Computed values

interface between CaGe2 and InP(110) / r2SCAN with HSE06 band edges (remark: this method failed a lab check: a barrier's change between two contacts on one III–V crystal; this method failed a lab check: a barrier's change between two nitrides or other such compounds on Si or Ge) / ΦBn 0.0259 eV / ΦBp 1.31 eV
interface between TiB2 and Si(100) / r2SCAN with HSE06 band edges (remark: this method failed a lab check: a barrier's change between two nitrides or other such compounds on Si or Ge) / ΦBn 0.381 eV / ΦBp 0.738 eV
monolayer MoSe2 on NiAl(110) / r2SCAN+rVV10 with HSE06 band edges (remark: this method failed a lab check: a barrier's change between two contacts, against spectra) / ΦBn 0.678 eV / ΦBp 1.13 eV
PtSe2(0001)/BeO(11-20) stack / r2SCAN+rVV10 with HSE06 band edges (remark: this method failed a lab check: a barrier's change between two metals on one substrate) / ΦBn 6.11 eV / ΦBp 3.48 eV
SrSn2As2(0001)/Ag2BaSnS4(100) stack / r2SCAN+rVV10 with HSE06 band edges (remark: this method failed a lab check: a barrier's change between two metals on one substrate) / ΦBn 0.252 eV / ΦBp 1.07 eV
Fm-3m PtSn2(111) on Fm-3m CdO(100) / r2SCAN+rVV10 with HSE06 band edges (remark: this method failed a lab check: a barrier's change between two metals on one substrate) / ΦBn -0.945 eV / ΦBp 1.82 eV
NiSi(001)/AlSb(110) stack / r2SCAN+rVV10 with HSE06 band edges (remark: this method failed a lab check: a barrier's change between two metals on one substrate) / ΦBn 0.921 eV / ΦBp 0.633 eV
interface between HfSi2 and CdZnTe2(110) / r2SCAN with HSE06 band edges (remark: this method failed a lab check: a barrier's change between two contacts on one III–V crystal; this method failed a lab check: a barrier's change between two nitrides or other such compounds on Si or Ge) / ΦBn 0.416 eV / ΦBp 1.06 eV
Fm-3m Au(111) on I4/mmm Dy2O2Te(103) / r2SCAN+rVV10 with HSE06 band edges (remark: this method failed a lab check: a barrier's change between two metals on one substrate; 4f levels left out) / ΦBn 0.921 eV / ΦBp 0.747 eV
interface between V and AlP(001) / r2SCAN with HSE06 band edges (remark: this method failed a lab check: a barrier's change between two contacts on one III–V crystal; this method failed a lab check: a barrier's change between two nitrides or other such compounds on Si or Ge) / ΦBn 0.724 eV / ΦBp 1.53 eV
interface between Lu and AlP(110) / r2SCAN with HSE06 band edges (remark: this method failed a lab check: a barrier's change between two contacts on one III–V crystal; this method failed a lab check: a barrier's change between two nitrides or other such compounds on Si or Ge) / ΦBn 0.325 eV / ΦBp 1.93 eV
monolayer MoSe2 in contact with Ti(10-10) / r2SCAN+rVV10 with HSE06 band edges (remark: the sheet didn't stay whole; this method failed a lab check: a barrier's change between two contacts, against spectra) / ΦBn 0.920 eV / ΦBp 0.885 eV
NbRh3(110)/SnSb2Te4(0001) stack / r2SCAN+rVV10 with HSE06 band edges (remark: this method failed a lab check: a barrier's change between two metals on one substrate) / ΦBn -0.0105 eV / ΦBp 0.229 eV
CoPt(001)/SnS2(0001) stack / r2SCAN+rVV10 with HSE06 band edges (remark: this method failed a lab check: a barrier's change between two metals on one substrate) / ΦBn 0.664 eV / ΦBp 1.62 eV
Al(100)/Lu2Si2O7(110) stack / r2SCAN+rVV10 with HSE06 band edges (remark: this method failed a lab check: a barrier's change between two metals on one substrate) / ΦBn 1.35 eV / ΦBp 5.37 eV
K(100)/Ba2ZrS4(001) stack / r2SCAN+rVV10 with HSE06 band edges (remark: this method failed a lab check: a barrier's change between two metals on one substrate) / ΦBn -0.649 eV / ΦBp 2.01 eV